Calculated properties

Within DFT (LDA), substitutional antimony on the silicon site in orthorhombic WSiGe [Cmmm] (1 in every 12 substituted) is found to have a DOS near EF (about ±0.4 eV) of 0.213 states/eV per atom.

Br substituting for Te (next to 3 W) in WTiTe4 [P-6m2] (1 in 16) was studied in DFT (LDA), where its DOS near EF (about ±0.4 eV) equals 0.461 states/eV per atom.

Within DFT-PBEsol, substitutional copper on the gold site in orthorhombic LaAu [Cmcm] (1-in-12 doping, with -0.5% equibiaxial strain parallel to (001)) is found to have a DOS near EF (about ±0.4 eV) of 0.850 states/eV per atom.

monoclinic PtNi₃Si₄ [Pm] was studied in DFT (r2SCAN), where its DOS near EF (about ±0.4 eV) equals 0.281 states/eV per atom.

Within DFT-PBE, YRe2SiB [Cmcm] is found to have a DOS near EF (about ±0.4 eV) of 0.517 states/eV per atom.

Within DFT-PBE, hexagonal Ti₃Pb [P6₃/mmc] (at a (0001) biaxial strain of +1.2%) is found to have a DOS near EF (about ±0.4 eV) of 1.281 states/eV per atom.

Substitutional lead on the hafnium site in orthorhombic HfZrN₂ [Pmma] (Pb doping level: 25%) was studied in DFT-PBE, where its DOS near EF (about ±0.4 eV) equals 0.305 states/eV per atom.

V substituting for Ti in Ti2CSn MAX phase [P63/mmc] (under +1.6% of biaxial strain in the (0001) plane (on the ordered crystal's own axes), 1 in 16) was studied in DFT-PBEsol, where its DOS near EF (about ±0.4 eV) equals 0.534 states/eV per atom.

tetragonal MoGeSi [I4mm] was studied in vdW-DF-C09, where its DOS near EF (about ±0.4 eV) equals 0.174 states/eV per atom.

Within DFT-PBEsol, substitutional gallium on the germanium site (site 3 of 3) in hexagonal Pd₄GeSi [P-6] (1 in every 6 substituted) is found to have a DOS near EF (about ±0.4 eV) of 0.260 states/eV per atom.

rhombohedral TiWMoC₂ [R3m] was studied in SCAN, where its DOS near EF (about ±0.4 eV) equals 0.568 states/eV per atom.

A neutral vacant niobium site in orthorhombic HfTaNbC₃ [Imm2] (30 atoms per supercell) was studied in DFT (r2SCAN), where its DOS near EF (about ±0.4 eV) equals 0.237 states/eV per atom.